compound; system; method; remark; result
TiI4 adsorbed on the clean α-Al2O3(0001) surface; undissociated, 0.73 molecules/nm²; r2SCAN+rVV10; "partly dissociated, with a bond stretched by over 18%; at best metastable, as a reacted form is lower in r2SCAN+rVV10"; "min. d(I–Al), adsorbate I to surface Al 2.61 Å; min. d(Ti–O), adsorbate Ti to surface O 1.97 Å; maximum adsorption-induced I–Ti bond length change 0.596 Å"
atomic I adsorbed on Al/Sc-terminated Al3Sc(111) precovered with 13.8 Al per nm²; cell cross-section 1.16 nm^2; rev-vdW-DF2; -; minimum bond length from adsorbed-species iodine to surface aluminum 2.87 Å
Al(CH3CH(CH2)CH3)3I on Al-terminated γ-TiAl(110); -; rev-vdW-DF2; -; "minimum bond length from adsorbed-species iodine to surface aluminum 2.76 Å; longest intra-adsorbate Al-C bond length 2.04 Å; longest carbon-carbon bond length in the adsorbate 1.54 Å; intra-adsorbate Al–I bond length 2.86 Å"
Al(CH3CH(CH2)CH3)3I adsorbed on Al-terminated θ-CuAl2(001); -; rev-vdW-DF2; -; "minimum bond length from adsorbed-species iodine to surface aluminum 2.77 Å; longest intra-adsorbate Al-C bond length 2.05 Å; longest carbon-carbon bond length in the adsorbate 1.55 Å; intra-adsorbate Al–I bond length 2.82 Å"